Ga vacancy with added 2 H near the interface of amorphous SiO₂ on amorphous InGaZnO₄, a-InGaZnO₄ side of interface 1, d = 2.6 Å
functional: r2SCAN meta-GGA
remark: one site in one model; the glass itself may hold the carrier; includes a wider rearrangement of the stack; the same calculation in HSE06 missed its lab check
E(+1/-1) − E_V, with E_V of amorphous InGaZnO₄: 0.37 eV

V_O near the a-Al₂O₃/a-InGaZnO₄ interface, 3.9 Å from interface 2 in a-InGaZnO₄, coordinated by 3 Ga and 1 Zn
functional: HSE06 hybrid DFT
remark: one site in one model; one charge is only metastable; the glass itself may hold the carrier; not converged with the cell's size; an unsure charge correction; a lower structure may be missing; this method missed its lab check
E(+2/0) − E_V, with E_V of amorphous InGaZnO₄: 3.25 eV
energy from the +2/0 transition level up to the amorphous InGaZnO₄ CBM: -0.63 eV
E(+2/0) − E_V, with E_V of amorphous Al₂O₃: 3.16 eV
energy from the +2/0 transition level up to the amorphous Al₂O₃ CBM: 2.28 eV

interstitial O near the interface of amorphous HfO2 on amorphous InGaZnO4, 3.9 Å into the amorphous HfO2 from interface 1, bonded to 3 Hf + 1 O at charge +2, bonded to 3 Hf at charge -2
functional: HISS
remark: one site in one model; includes a wider rearrangement of the stack; the defect moves or rebonds away from this site; not converged with the cell's size; its depth differs with its charge; the same calculation in HSE06 missed its lab check
E(+1/-2) − E_V, with E_V of amorphous InGaZnO₄: 2.24 eV